Relaxed structures from a DFT study of these cases:
- an N vacancy with added F near the interface of Al2O3 on Al0.25Ga0.75N(0001)
- an N vacancy near the interface of Al2O3 on Al0.25Ga0.75N(0001)

They can include metastable forms and reference structures, such as a clean host or a free molecule. Learned potentials proposed many of the starting structures, and made any amorphous part.

A periodic cell (Al71FGa56H4N74O79, charge +4), relaxed in r2SCAN:
285
Lattice="11.4785 0 0 -0.4415 11.47 0 -0.3357 -0.4538 23.5157" pbc="T T T"
N 3.498 0.893 0.03
N 2.536 3.996 0.13
N 10.936 4.788 0.105
N 7.836 5.495 0.118
N 0.796 10.091 0.062
N 0.361 1.681 0.202
N 8.718 2.397 0.182
N 4.706 6.286 0.224
N 6.918 8.582 0.197
N 6.533 0.149 0.342
N 1.729 7.077 0.272
N 10.032 7.844 0.329
N 3.943 9.33 0.252
N 9.109 10.921 0.338
N 5.61 3.164 0.461
Ga 2.182 2.173 0.735
Ga 10.487 3.002 0.747
Al 5.16 1.375 0.808
Ga 7.417 3.73 0.75
Ga 4.282 4.5 0.813
Ga 1.205 5.256 0.791
Ga 9.581 6.009 0.809
Ga 6.533 6.767 0.794
Al 3.473 7.582 0.843
Ga 0.349 8.351 0.841
Ga 2.555 10.616 0.755
Ga 10.953 11.335 0.802
Al 8.281 0.707 0.897
Ga 8.664 9.091 0.902
Al 5.661 9.82 0.864
N 5.165 1.368 2.744
N 2.152 2.165 2.717
N 10.514 2.967 2.709
N 3.392 7.556 2.734
N 2.547 10.665 2.729
N 10.945 11.368 2.749
N 8.24 0.679 2.776
N 7.406 3.73 2.759
N 4.306 4.493 2.779
N 1.231 5.3 2.751
N 9.612 6.014 2.771
N 6.519 6.798 2.758
N 0.39 8.302 2.787
N 8.723 9.088 2.823
N 5.658 9.883 2.754
Ga 0.357 1.688 3.344
Ga 5.631 3.184 3.332
Ga 2.519 3.974 3.344
Ga 3.866 9.359 3.338
Al 6.516 0.158 3.357
Al 3.422 0.917 3.358
Ga 8.756 2.453 3.369
Ga 10.947 4.744 3.377
Ga 7.842 5.523 3.371
Ga 4.745 6.301 3.362
Al 1.675 7.042 3.367
Ga 10.072 7.81 3.375
Ga 6.954 8.584 3.408
Ga 0.799 10.106 3.382
Ga 9.169 10.884 3.391
N 6.533 0.164 5.256
N 3.403 0.889 5.297
N 0.305 1.716 5.312
N 8.784 2.471 5.329
N 5.651 3.219 5.294
N 2.543 3.981 5.302
N 10.93 4.702 5.343
N 7.816 5.542 5.325
N 4.796 6.308 5.32
N 1.664 7.031 5.271
N 10.034 7.833 5.332
N 3.845 9.374 5.297
N 0.818 10.117 5.336
N 9.176 10.834 5.349
N 6.991 8.559 5.362
Ga 8.297 0.668 5.927
Ga 5.207 1.428 5.863
Ga 2.073 2.207 5.9
Al 10.508 2.958 5.949
Ga 7.425 3.733 5.92
Ga 4.319 4.506 5.89
Ga 1.218 5.261 5.948
Ga 9.618 6.027 5.916
Al 6.532 6.809 5.907
Ga 3.424 7.573 5.908
Ga 0.344 8.319 5.925
Al 8.738 9.082 5.925
Ga 5.633 9.853 5.913
Al 2.542 10.591 5.888
Ga 11.389 -0.09 5.952
N 4.275 4.49 7.837
N 6.538 6.805 7.797
N 8.758 9.093 7.826
N 2.565 10.584 7.82
N -0.051 -0.055 7.92
N 8.291 0.699 7.892
N 5.187 1.448 7.852
N 2.061 2.225 7.932
N 10.509 2.897 7.865
N 7.449 3.699 7.876
N 1.259 5.217 7.931
N 9.626 6.008 7.86
N 3.438 7.618 7.864
N 0.351 8.31 7.878
N 5.589 9.872 7.867
Ga 3.405 0.919 8.162
Ga 5.642 3.249 8.425
Ga 4.765 6.3 8.407
Ga 6.972 8.614 8.439
Ga 6.518 0.176 8.487
Al 0.327 1.677 8.54
Al 8.758 2.442 8.458
Al 2.581 3.974 8.473
Ga 10.911 4.717 8.502
Ga 7.85 5.53 8.461
Ga 1.682 7.052 8.493
Ga 10.062 7.79 8.501
Al 3.87 9.362 8.464
Ga 0.79 10.082 8.528
Ga 9.202 10.873 8.494
N 8.777 2.453 10.347
N 4.777 6.273 10.326
N 5.62 3.285 10.364
N 2.668 3.971 10.396
N 7.824 5.552 10.41
N 10.064 7.759 10.445
N 6.941 8.703 10.373
N 3.86 9.412 10.361
N 9.23 10.874 10.445
N 6.46 0.193 10.463
N 0.31 1.672 10.504
N 10.881 4.693 10.474
N 1.702 7.04 10.466
N 0.845 10.04 10.493
F 3.315 0.765 10.55
Ga 7.445 3.751 10.908
Ga 1.22 5.241 10.888
Al 4.4 4.572 10.999
Ga 6.509 6.869 10.964
Ga 3.506 7.575 10.972
Ga 8.749 9.096 11.013
Al 5.599 9.889 11.008
Ga 8.33 0.667 11.069
Al 10.438 2.942 11.056
Ga -0.061 -0.207 11.218
Ga 5.426 1.594 11.154
Ga 1.903 2.428 11.175
Ga 9.55 6.02 11.182
Ga 0.327 8.24 11.151
Al 2.523 10.438 11.157
H 8.276 0.638 12.604
O 7.305 3.309 12.714
O 4.756 4.776 12.746
O 1.181 4.996 12.709
O 6.596 7.353 12.721
O 5.325 9.924 12.734
O 4.69 2.026 12.798
O 3.875 7.495 12.77
O 9.073 8.947 12.824
O 10.387 2.988 12.867
O 2.591 10.79 12.874
O 1.835 2.433 13.025
O 9.01 6.102 12.997
O 0.247 7.87 13.036
O -0.241 10.716 12.999
Al 5.678 3.403 13.639
Al 8.153 7.638 13.568
Al 0.44 3.644 13.724
Al 5.329 8.31 13.711
Al 8.735 2.844 13.754
Al 4 6.054 13.798
Al 0.861 6.384 13.788
Al 4.149 10.747 13.847
Al 3.293 2.153 14.005
Al 10.569 9.162 13.981
Al 1.118 11.141 14.214
O 8.689 1.264 14.597
O -0.341 5.312 14.568
O 2.424 6.17 14.651
O 5.551 0.433 14.789
O 4.15 3.522 14.804
Al 9.356 5.707 14.786
O 6.971 8.573 14.751
O 5.111 6.786 14.913
O 4.239 9.318 14.87
O 3.106 0.638 14.952
O 9.043 3.953 15.038
O 9.65 7.597 14.974
O 0.431 0.79 15.087
O 6.715 2.918 15.054
O 0.742 9.626 15.123
O 9.47 10.185 15.125
Al 10.154 0.437 15.272
Al 7.056 1.088 15.435
O 0.863 3.35 15.424
O 7.551 5.876 15.464
Al 7.995 9.553 15.858
Al 6.522 7.238 16.008
Al 7.521 4.163 16.137
Al 4.535 0.745 16.339
Al -0.108 4.749 16.351
Al 2.361 6.37 16.421
O 7.266 11.027 16.418
Al 4.332 3.872 16.546
Al 0.516 1.933 16.558
Al 4.033 9.04 16.563
O 2.521 8.112 16.747
O 10.275 1.298 16.788
O 9.755 5.69 16.8
O 0.73 6.182 16.835
Al 0.987 9.113 16.788
Al 9.667 7.478 16.904
O 6.145 1.36 17.028
O 3.78 2.261 17.034
O 7.998 8.157 16.967
O 5.923 4.49 17.106
O 5.321 7.962 17.219
O 3.247 5.101 17.278
O 10.8 8.797 17.316
O 3.947 10.677 17.299
O -0.213 3.419 17.568
O 8.464 3.727 17.656
Al 7.147 0.306 17.939
O 1.507 1.315 17.989
Al 9.58 2.402 17.968
O 1.565 9.82 18.378
Al 9.074 5.267 18.549
Al 3.1 2.178 18.644
O 8.448 1.143 18.686
Al 5.891 4.626 18.89
O 9.716 7.101 18.86
Al 5.063 7.606 18.94
Al 10.259 9.225 18.987
Al 1.499 -0.095 19.136
O 5.883 10.73 19.101
O 2.094 3.576 19.206
Al 2.918 5.219 19.224
O 8.658 10.04 19.213
Al 4.067 10.585 19.217
O -0.652 10.937 19.216
O 4.812 3.239 19.337
O 4.649 5.933 19.27
O 1.671 6.555 19.348
O 3.736 8.742 19.272
Al 0.256 3.37 19.356
O 3.391 0.574 19.481
O 10.542 2.066 19.491
O 10.614 4.835 19.528
Al 1.937 8.363 19.527
Al 9.816 0.403 19.58
O 7.487 5.133 19.551
Al -0.193 6.58 19.707
Al 7.085 9.621 19.737
O 6.49 8.018 19.814
O 0.105 8.434 19.958
O 1.594 -0.325 21.039
Al 5.183 2.89 21.039
O 0.55 3.525 21.231
O 3.047 5.033 21.151
O 3.979 10.538 21.19
O 9.234 0.536 21.306
O 2.038 8.587 21.347
O 6.602 1.981 21.372
O 3.517 2.254 21.481
O 8.881 3.752 21.472
O 5.754 4.616 21.468
Al 7.552 5.029 21.466
O 10.801 6.287 21.468
O 7.21 9.67 21.514
Al 3.21 0.395 21.555
O 7.989 6.807 21.621
O 4.811 7.538 21.608
O 9.997 9.194 21.622
Al 0.465 9.521 21.626
Al 10.568 4.46 21.691
Al 8.285 2.031 21.799
Al 2.249 3.562 21.756
Al 6.607 7.983 21.75
Al 4.453 5.799 21.865
Al 3.662 8.921 21.893
Al 9.607 7.454 22.013
Al 8.725 10.391 22.032
H 0.028 1.208 22.695
H 6.205 -0.305 22.83
H 1.356 6.653 22.766

A periodic cell (Al71FGa56H4N74O79), relaxed in r2SCAN:
285
Lattice="11.4785 0 0 -0.4415 11.47 0 -0.3357 -0.4538 23.5157" pbc="T T T"
N 3.496 0.89 0.01
N 5.58 3.184 0.033
N 8.729 2.404 0.142
N 2.532 4.006 0.117
N 10.952 4.801 0.11
N 7.846 5.503 0.06
N 0.805 10.094 0.058
N 0.362 1.687 0.191
N 4.712 6.299 0.201
N 6.924 8.598 0.179
N 3.952 9.334 0.25
N 6.542 0.17 0.308
N 1.738 7.089 0.278
N 10.044 7.85 0.325
N 9.12 10.926 0.325
Al 5.18 1.464 0.72
Ga 2.187 2.185 0.719
Ga 10.482 3.011 0.744
Ga 7.355 3.727 0.677
Ga 4.324 4.472 0.761
Ga 1.223 5.261 0.802
Ga 9.574 6.006 0.806
Ga 6.542 6.77 0.776
Al 3.489 7.582 0.847
Ga 2.569 10.629 0.756
Ga 10.963 11.345 0.804
Al 8.291 0.726 0.872
Ga 0.358 8.36 0.854
Ga 8.67 9.098 0.897
Al 5.669 9.842 0.853
N 8.254 0.693 2.747
N 5.182 1.404 2.662
N 2.162 2.179 2.692
N 10.529 2.979 2.698
N 7.411 3.74 2.673
N 4.318 4.506 2.718
N 6.528 6.811 2.73
N 3.403 7.575 2.734
N 5.665 9.9 2.738
N 2.56 10.681 2.716
N 10.961 11.381 2.748
N 1.248 5.316 2.755
N 9.621 6.026 2.759
N 0.402 8.321 2.796
N 8.731 9.101 2.813
Al 6.517 0.19 3.322
Al 3.453 0.944 3.328
Ga 8.746 2.486 3.34
Ga 5.649 3.212 3.297
Ga 2.554 3.984 3.34
Ga 7.84 5.516 3.347
Ga 4.757 6.299 3.348
Ga 0.379 1.708 3.354
Ga 10.959 4.757 3.373
Al 1.69 7.057 3.376
Ga 10.077 7.82 3.379
Ga 6.957 8.592 3.402
Ga 3.874 9.381 3.351
Ga 0.823 10.13 3.404
Ga 9.176 10.902 3.386
N 6.55 0.181 5.214
N 3.428 0.915 5.241
N 5.665 3.249 5.246
N 0.338 1.734 5.316
N 8.804 2.489 5.297
N 2.555 3.986 5.294
N 10.943 4.72 5.334
N 7.827 5.567 5.298
N 4.804 6.339 5.307
N 1.679 7.051 5.276
N 10.05 7.857 5.33
N 3.847 9.413 5.306
N 9.195 10.85 5.339
N 7.001 8.579 5.353
N 0.853 10.147 5.355
Ga 5.214 1.454 5.847
Ga 8.306 0.692 5.908
Al 10.525 2.97 5.937
Ga 7.438 3.753 5.89
Ga 4.331 4.526 5.873
Ga 1.238 5.267 5.946
Ga 9.621 6.042 5.908
Al 6.543 6.823 5.902
Ga 3.441 7.607 5.919
Ga 0.362 8.347 5.936
Al 8.747 9.102 5.926
Ga 5.643 9.885 5.912
Ga -0.07 -0.068 5.966
Ga 2.13 2.196 5.96
Al 2.575 10.672 5.954
N 5.266 1.492 7.755
N 10.525 2.917 7.846
N 7.482 3.732 7.838
N 4.279 4.521 7.816
N 9.638 6.032 7.85
N 6.546 6.825 7.791
N 8.763 9.115 7.824
N -0.036 -0.038 7.93
N 8.325 0.717 7.865
N 2.102 2.231 7.945
N 1.269 5.24 7.928
N 3.444 7.659 7.878
N 0.363 8.341 7.886
N 5.59 9.89 7.864
N 2.6 10.676 7.869
Al 8.77 2.464 8.438
Ga 5.671 3.276 8.384
Ga 4.768 6.321 8.4
Ga 6.969 8.636 8.436
Ga 6.54 0.21 8.468
Al 0.361 1.703 8.535
Al 2.59 3.976 8.469
Ga 10.918 4.732 8.488
Ga 7.861 5.544 8.454
Ga 1.691 7.074 8.495
Ga 10.067 7.811 8.495
Al 3.857 9.421 8.495
Ga 0.84 10.121 8.546
Ga 9.216 10.898 8.502
Ga 3.561 1.007 8.616
N 8.763 2.479 10.32
N 5.626 3.324 10.318
N 4.768 6.289 10.323
N 6.471 0.214 10.431
N 2.647 3.997 10.398
N 7.813 5.544 10.403
N 10.027 7.749 10.443
N 6.924 8.708 10.373
N 3.822 9.441 10.412
N 0.257 1.706 10.488
N 10.871 4.706 10.463
N 1.694 7.047 10.475
N 0.793 9.988 10.514
N 9.21 10.892 10.452
Ga 5.008 1.529 10.754
Ga 7.399 3.721 10.895
Ga 1.214 5.243 10.879
Ga 6.509 6.871 10.944
Al 10.413 2.952 11.039
Al 4.401 4.566 10.971
Ga 3.505 7.583 10.98
Ga 8.733 9.117 11.001
Al 5.593 9.936 10.992
Ga 8.262 0.704 11.051
Ga 0.285 8.216 11.135
Ga -0.073 -0.186 11.202
Ga 1.893 2.415 11.166
Ga 9.526 6.004 11.167
Al 2.429 10.351 11.317
F 2.626 0.65 11.356
H 8.329 0.727 12.584
O 4.636 2.024 12.722
O 7.318 3.35 12.722
O 4.738 4.754 12.73
O 1.128 5.035 12.703
O 6.62 7.314 12.718
O 5.373 9.878 12.737
O 3.891 7.465 12.783
O 9.076 8.952 12.823
O 10.369 3.005 12.864
O 1.792 2.529 13.043
O 9.019 6.091 13.009
O 0.224 7.879 13.046
O -0.228 10.728 13.007
O 2.588 10.47 13.079
Al 5.663 3.331 13.563
Al 8.175 7.628 13.552
Al 8.725 2.834 13.742
Al 0.436 3.65 13.714
Al 5.358 8.251 13.699
Al 3.998 6.01 13.797
Al 0.835 6.394 13.794
Al 3.285 2.171 13.941
Al 4.205 10.659 13.856
Al 10.572 9.181 13.963
Al 1.147 11.102 14.242
O 8.685 1.261 14.622
O -0.357 5.324 14.592
O 2.411 6.16 14.646
O 5.521 0.411 14.787
O 4.143 3.508 14.815
Al 9.332 5.682 14.802
O 6.989 8.523 14.751
O 5.12 6.728 14.916
O 4.342 9.262 14.911
O 3.07 0.698 14.955
O 6.683 2.89 15.042
O 9.618 7.579 14.99
O 0.443 0.765 15.1
O 9.021 3.931 15.05
O 0.713 9.601 15.149
O 9.466 10.181 15.125
Al 10.164 0.434 15.269
Al 7.034 1.07 15.418
O 0.826 3.351 15.43
O 7.537 5.832 15.535
Al 7.996 9.528 15.849
Al 6.516 7.208 16.016
Al 7.486 4.113 16.165
Al 4.494 0.759 16.333
Al -0.114 4.737 16.357
Al 2.365 6.349 16.415
O 7.239 10.992 16.401
Al 0.541 1.919 16.566
Al 4.337 3.85 16.559
Al 4.047 9.016 16.587
O 2.526 8.095 16.735
O 10.293 1.283 16.787
O 9.757 5.678 16.822
Al 0.983 9.08 16.795
O 0.738 6.163 16.851
Al 9.65 7.462 16.912
O 6.138 1.339 17.016
O 7.989 8.154 16.984
O 3.795 2.261 17.118
O 5.918 4.399 17.206
O 5.321 7.918 17.232
O 3.26 5.1 17.278
O 10.798 8.769 17.319
O 3.94 10.666 17.286
O -0.218 3.408 17.574
O 8.473 3.698 17.663
Al 7.144 0.289 17.922
O 1.5 1.321 18.007
Al 9.594 2.383 17.959
O 1.566 9.798 18.369
O 8.468 1.1 18.648
Al 9.069 5.24 18.56
Al 3.257 2.23 18.805
O 9.717 7.104 18.871
Al 5.882 4.532 19.03
Al 5.07 7.569 18.954
Al 10.265 9.2 18.989
Al 1.512 -0.091 19.107
O 5.887 10.705 19.081
O 2.097 3.587 19.211
Al 2.92 5.213 19.241
O 3.742 8.725 19.248
O 8.669 10.018 19.201
Al 4.073 10.57 19.212
O -0.641 10.915 19.189
Al 0.267 3.351 19.348
O 4.643 5.905 19.294
O 1.679 6.555 19.349
O 3.393 0.525 19.468
O 10.536 2.055 19.49
O 4.783 3.182 19.518
O 10.633 4.836 19.51
Al 1.944 8.357 19.528
Al 9.831 0.383 19.559
O 7.512 5.12 19.566
Al -0.189 6.568 19.7
Al 7.096 9.607 19.722
O 6.497 8.009 19.807
O 0.116 8.421 19.957
O 1.58 -0.348 21.02
O 6.707 1.99 21.212
O 0.539 3.515 21.222
O 3.035 5.039 21.171
O 3.979 10.526 21.184
O 9.28 0.521 21.286
O 2.048 8.581 21.344
O 3.399 2.204 21.425
Al 5.22 2.851 21.413
O 5.783 4.674 21.422
Al 3.18 0.376 21.547
O 8.923 3.768 21.466
Al 7.579 5.046 21.508
O 10.819 6.288 21.464
O 7.224 9.679 21.493
O 8.017 6.841 21.598
O 4.817 7.555 21.586
O 10.012 9.194 21.611
Al 0.471 9.514 21.627
Al 10.584 4.464 21.708
Al 8.327 2.036 21.762
Al 2.233 3.554 21.752
Al 6.622 7.991 21.751
Al 4.46 5.809 21.851
Al 3.669 8.92 21.904
Al 9.625 7.457 22.015
Al 8.739 10.393 22.024
H 0.021 1.209 22.685
H 6.235 -0.303 22.798
H 1.367 6.658 22.773

A periodic cell (Al71FGa56H4N74O79, charge +1, net moment 1 μB), relaxed in r2SCAN:
285
Lattice="11.4785 0 0 -0.4415 11.47 0 -0.3357 -0.4538 23.5157" pbc="T T T"
N 3.493 0.89 0.016
N 5.579 3.183 0.039
N 8.726 2.403 0.146
N 2.53 4.004 0.122
N 10.949 4.8 0.114
N 7.843 5.501 0.064
N 0.803 10.093 0.062
N 0.359 1.686 0.195
N 4.711 6.296 0.204
N 6.921 8.596 0.183
N 6.539 0.168 0.314
N 1.735 7.086 0.279
N 10.041 7.848 0.329
N 3.948 9.332 0.254
N 9.117 10.924 0.33
Al 5.178 1.463 0.721
Ga 2.183 2.184 0.718
Ga 10.477 3.011 0.743
Ga 7.353 3.725 0.677
Ga 4.323 4.47 0.761
Ga 1.22 5.26 0.8
Ga 9.571 6.004 0.806
Ga 6.54 6.768 0.776
Al 3.486 7.578 0.845
Ga 2.566 10.627 0.756
Ga 10.959 11.343 0.802
Al 8.288 0.725 0.873
Ga 0.355 8.356 0.851
Ga 8.667 9.096 0.898
Al 5.667 9.84 0.853
N 5.177 1.4 2.671
N 2.157 2.175 2.699
N 10.521 2.976 2.701
N 7.406 3.735 2.679
N 4.315 4.501 2.722
N 6.524 6.806 2.735
N 3.398 7.568 2.735
N 5.662 9.896 2.741
N 2.555 10.675 2.722
N 10.954 11.377 2.749
N 8.248 0.69 2.752
N 1.242 5.312 2.757
N 9.616 6.021 2.763
N 0.397 8.314 2.795
N 8.726 9.097 2.816
Al 6.513 0.185 3.32
Al 3.448 0.939 3.324
Ga 0.368 1.704 3.344
Ga 8.74 2.482 3.34
Ga 5.646 3.209 3.295
Ga 2.55 3.984 3.332
Ga 7.836 5.512 3.347
Ga 4.754 6.293 3.345
Ga 3.872 9.371 3.34
Ga 10.953 4.753 3.372
Al 1.685 7.052 3.372
Ga 10.072 7.814 3.375
Ga 6.954 8.586 3.399
Ga 0.812 10.122 3.392
Ga 9.169 10.897 3.383
N 6.543 0.176 5.221
N 3.421 0.907 5.254
N 0.323 1.727 5.313
N 8.795 2.483 5.306
N 5.66 3.242 5.256
N 2.55 3.985 5.294
N 10.936 4.713 5.338
N 7.821 5.559 5.305
N 4.8 6.328 5.31
N 1.672 7.044 5.277
N 10.043 7.849 5.331
N 3.845 9.398 5.3
N 0.838 10.136 5.347
N 9.186 10.845 5.342
N 6.995 8.572 5.355
Ga 5.216 1.449 5.829
Ga 8.302 0.687 5.908
Ga 2.106 2.202 5.919
Al 10.515 2.966 5.938
Ga 7.433 3.749 5.894
Ga 4.327 4.52 5.872
Ga 1.228 5.263 5.942
Ga 9.615 6.035 5.906
Al 6.538 6.816 5.9
Ga 3.435 7.593 5.911
Ga 0.353 8.335 5.929
Al 8.741 9.094 5.922
Ga 5.639 9.874 5.904
Al 2.561 10.642 5.914
Ga -0.08 -0.076 5.956
N 5.252 1.483 7.774
N 4.276 4.508 7.824
N 6.54 6.819 7.793
N 8.758 9.106 7.824
N 2.582 10.641 7.844
N -0.044 -0.045 7.927
N 8.31 0.712 7.874
N 2.082 2.228 7.933
N 10.517 2.909 7.855
N 7.468 3.721 7.852
N 1.264 5.229 7.931
N 9.632 6.023 7.853
N 3.438 7.644 7.874
N 0.357 8.329 7.885
N 5.585 9.887 7.864
Ga 3.501 0.975 8.375
Al 8.762 2.458 8.445
Ga 5.662 3.273 8.396
Ga 4.765 6.314 8.4
Ga 6.967 8.628 8.434
Ga 6.533 0.196 8.469
Al 0.341 1.691 8.537
Al 2.586 3.976 8.47
Ga 10.912 4.727 8.493
Ga 7.856 5.541 8.453
Ga 1.685 7.063 8.493
Ga 10.061 7.801 8.494
Al 3.86 9.397 8.48
Ga 0.813 10.105 8.54
Ga 9.206 10.888 8.495
N 8.764 2.471 10.333
N 5.63 3.328 10.337
N 4.766 6.284 10.325
N 6.468 0.204 10.443
N 2.653 3.975 10.4
N 7.815 5.554 10.406
N 10.034 7.751 10.444
N 6.922 8.71 10.372
N 3.827 9.434 10.392
N 9.21 10.883 10.448
N 0.267 1.688 10.5
N 10.87 4.699 10.472
N 1.692 7.039 10.475
N 0.799 10 10.513
F 2.894 0.698 10.95
Ga 7.425 3.744 10.909
Ga 1.214 5.234 10.884
Ga 5.216 1.576 10.95
Al 4.393 4.574 10.987
Ga 6.505 6.875 10.953
Ga 3.499 7.58 10.975
Ga 8.732 9.107 11.005
Al 5.587 9.916 11.001
Ga 8.293 0.69 11.064
Al 10.418 2.947 11.05
Ga 0.292 8.217 11.144
Ga -0.082 -0.199 11.211
Ga 1.889 2.405 11.174
Ga 9.531 6.011 11.177
Al 2.449 10.375 11.259
H 8.294 0.691 12.596
O 7.314 3.345 12.728
O 4.735 4.759 12.745
O 1.155 5.001 12.709
O 6.607 7.336 12.72
O 5.342 9.906 12.739
O 4.674 2.022 12.761
O 3.882 7.485 12.776
O 9.074 8.949 12.823
O 10.374 2.991 12.87
O 1.817 2.457 13.038
O 9.007 6.092 13.01
O 0.231 7.865 13.044
O 2.574 10.632 12.999
O -0.241 10.724 13.006
Al 5.675 3.367 13.612
Al 8.165 7.633 13.561
Al 0.439 3.632 13.721
Al 5.345 8.283 13.708
Al 8.725 2.84 13.761
Al 3.998 6.038 13.797
Al 0.843 6.377 13.793
Al 4.177 10.707 13.865
Al 3.297 2.158 13.982
Al 10.568 9.17 13.975
Al 1.13 11.123 14.235
O 8.687 1.26 14.617
O -0.356 5.309 14.579
O 2.417 6.161 14.644
O 5.533 0.427 14.799
O 4.158 3.5 14.829
Al 9.336 5.689 14.807
O 6.98 8.546 14.754
O 5.116 6.758 14.914
O 4.292 9.29 14.896
O 3.09 0.676 14.975
O 9.625 7.586 14.983
O 0.441 0.779 15.094
O 6.704 2.903 15.057
O 9.028 3.939 15.057
O 0.725 9.609 15.134
O 9.468 10.184 15.127
Al 10.163 0.438 15.274
Al 7.046 1.075 15.437
O 0.854 3.349 15.426
O 7.532 5.842 15.521
Al 7.997 9.539 15.857
Al 6.518 7.222 16.019
Al 7.495 4.13 16.181
Al 4.511 0.761 16.36
Al -0.11 4.741 16.354
Al 2.367 6.357 16.416
O 7.25 11.004 16.413
Al 0.546 1.925 16.575
Al 4.341 3.856 16.58
Al 4.043 9.028 16.584
O 2.527 8.102 16.732
O 10.295 1.293 16.786
O 9.757 5.683 16.81
O 0.734 6.179 16.826
Al 0.986 9.089 16.789
Al 9.656 7.466 16.917
O 6.15 1.349 17.031
O 7.992 8.154 16.977
O 3.801 2.264 17.126
O 5.924 4.413 17.214
O 5.32 7.933 17.229
O 3.258 5.106 17.277
O 10.799 8.78 17.311
O 3.953 10.67 17.298
O -0.208 3.414 17.568
O 8.481 3.708 17.669
Al 7.152 0.297 17.94
O 1.507 1.323 18.005
Al 9.599 2.39 17.965
O 1.566 9.802 18.365
Al 9.073 5.249 18.566
O 8.477 1.111 18.658
Al 3.26 2.233 18.815
O 9.72 7.105 18.86
Al 5.884 4.541 19.043
Al 5.069 7.576 18.953
Al 10.271 9.214 18.984
Al 1.518 -0.088 19.108
O 5.894 10.71 19.093
O 2.1 3.592 19.212
Al 2.919 5.219 19.247
O 8.672 10.022 19.2
Al 4.08 10.572 19.225
O -0.637 10.925 19.187
O 4.642 5.912 19.293
O 1.676 6.559 19.342
O 3.741 8.73 19.252
Al 0.272 3.36 19.35
O 3.395 0.526 19.473
O 10.548 2.062 19.49
O 4.784 3.186 19.519
O 10.637 4.842 19.505
Al 1.943 8.362 19.527
Al 9.839 0.391 19.567
O 7.517 5.126 19.569
Al -0.189 6.574 19.703
Al 7.101 9.608 19.727
O 6.498 8.011 19.807
O 0.114 8.426 19.954
O 1.581 -0.348 21.022
O 6.706 1.989 21.215
O 0.54 3.523 21.225
O 3.033 5.044 21.173
O 3.979 10.527 21.192
O 9.285 0.524 21.292
O 2.046 8.58 21.345
O 3.399 2.206 21.427
Al 5.22 2.85 21.413
O 5.783 4.675 21.419
O 8.924 3.768 21.469
Al 7.581 5.047 21.51
O 10.816 6.29 21.464
O 7.227 9.678 21.497
Al 3.179 0.377 21.55
O 8.015 6.842 21.602
O 4.817 7.556 21.59
O 10.014 9.196 21.616
Al 0.47 9.515 21.629
Al 10.583 4.465 21.712
Al 8.326 2.037 21.764
Al 2.233 3.557 21.755
Al 6.621 7.991 21.753
Al 4.461 5.811 21.853
Al 3.666 8.919 21.905
Al 9.623 7.459 22.018
Al 8.741 10.394 22.027
H 0.018 1.21 22.689
H 6.232 -0.303 22.803
H 1.365 6.655 22.773
